monoclinic Lu2IrH3I2 [Cm, monoclinic]; r2SCAN+D3; magnetic moment per atom: 0.00 μ_B/atom
monoclinic HBO2 [P21, monoclinic], gap: G0W0; the Bethe-Salpeter equation (on r2SCAN's bands); BSE binding energy of the lowest singlet exciton: 0.907 eV; energy of the first bright exciton relative to the lowest singlet exciton: 0.000 meV; energy of the first non-dark singlet exciton relative to the lowest singlet: 0.000 meV; total oscillator strength of the lowest bright exciton: 0.58 per nm³; oscillator strength of the first bright exciton along its strongest polarization direction: 1.7 per nm³; energy of the lowest singlet exciton relative to the lowest triplet: 139.9 meV
hexagonal BaSrAu2Sb2 [P-6m2, hexagonal]; r2SCAN+rVV10; calculated band-gap energy: 0.00 eV
orthorhombic Na5Sb2H [Amm2, orthorhombic]; PBEsol; magnetic moment per atom: 0.00 μ_B/atom
cubic LiMgPtGe [F-43m, cubic]; r2SCAN, from the optical spectrum; ħω_p (Drude): 6.44 eV
trigonal KSrCu2P2 [P-3m1, trigonal]; r2SCAN+rVV10; optical transmission window width above the lowest-energy plasmon: 0.04 eV; hyperbolic window width ΔE: 0.64 eV; CIE 1976 a,b chroma: 19; CIE 1976 lightness (L*): 65; a* value: -15; yellowness (b*): 12
tetragonal ZrV2H4 [I41/a, tetragonal]; r2SCAN; average volume per atom: 8.3 Å³/atom
orthorhombic Dy2Pd3Ga5 [Ibam, orthorhombic]; r2SCAN, quasi-harmonic to first order; α_V/3 at 300 K (r2SCAN): 12.3 ppm/°C; mean linear CTE (300–1000 K, r2SCAN): 12.7 ppm/°C; Grüneisen γ (300 K, r²SCAN): 1.87; r2SCAN thermal pressure coefficient at 300 K: 4.13 MPa/K
Nb2CdC [R-3m]; r2SCAN+rVV10; formation energy per atom: -0.40 eV per atom
hexagonal Ba2(OH)3I [P-62m, hexagonal]; r2SCAN+rVV10 (remark: without LO-TO splitting); ω_max(Γ): 3649 1/cm
cotunnite-type BaH2; r2SCAN+rVV10; m*_DOS,e: 1.63 m₀; m*_e along the lightest axis: 0.54 m₀; maximum directional electron effective mass: 0.92 m₀; energy separation to the next conduction band at the CBM: 0.19 eV; hole density-of-states effective mass: 2.54 m₀; hole effective mass in the lightest direction: 0.93 m₀
rhombohedral SrPb(BO3)2 [R-3, rhombohedral]; HSE06; calculated direct gap E_g^dir: 4.27 eV
Cs2Al2As2O7 [P-3m1]; a calculation of effective masses (r2SCAN on HSE06's structure, without spin-orbit coupling); mean hole effective mass m_h*: 8.49 m₀; m*_DOS,e: 1.75 m₀; m*_e along the lightest axis: 0.86 m₀; maximum directional electron effective mass: 1.36 m₀; energy separation to the next conduction band at the CBM: 1.15 eV; hole density-of-states effective mass: 17.89 m₀
hexagonal Ti2Pd3Pt3 [P63/mmc, hexagonal]; r2SCAN, from the Fermi surface; mean plasma energy ħω_p: 2.54 eV
orthorhombic TaOBr2 [Pmmn, orthorhombic], temperature: 300; r2SCAN+rVV10; c-axis lattice thermal conductivity at 300 K from the Boltzmann transport equation with r2SCAN: 10.75 W/(m·K)
Ge2TeSe [R3m]; r2SCAN+rVV10; min. optical phonon freq. (Γ point): 66 1/cm; max. Gamma-point phonon frequency (incl. LO/TO splitting): 199 1/cm
B2 NiGa; r2SCAN; magnetic moment per atom: 0.00 μ_B/atom
monoclinic ZrNF [P21/c, monoclinic]; DD-r2SCANH with spin-orbit coupling; calculated band-gap energy: 3.82 eV
orthorhombic PbTeF6 [Fdd2, orthorhombic]; r2SCAN; theoretical density: 6.14 g/cc; energy above the convex hull of competing phases: 9 meV atom⁻¹; cohesive energy (E_coh): 3.68 eV per atom; vs experimental value: PbTeF6 (phase not stated): density = 6.04 g/cm³ (powder, monoclinic, calculated from lattice parameters)
trigonal Cs2LaAcO4 [P-3m1, trigonal]; r2SCAN; magnetic moment per atom: 0.00 μ_B/atom
orthorhombic Li3AlSb2 [Ibam, orthorhombic]; r2SCAN+rVV10; theoretical density: 3.73 g/cc; energy above the convex hull of competing phases: 33 meV atom⁻¹; cohesive energy (E_coh): 2.92 eV per atom
orthorhombic TiNF [Imma, orthorhombic]; HSE06 (remark: without LO-TO splitting); ω_max(Γ): 784 1/cm
tetragonal MgIn2Se4 [I-4, tetragonal]; r2SCAN; high-frequency dielectric constant: 5.98
cubic TiTa2Mo [Fm-3m, cubic]; r2SCAN+rVV10; formation energy per atom: -0.04 eV per atom